Simulation summary

1. AlSe [No. 160]: HSE06+D3 net magnetization 0.00 μB per atom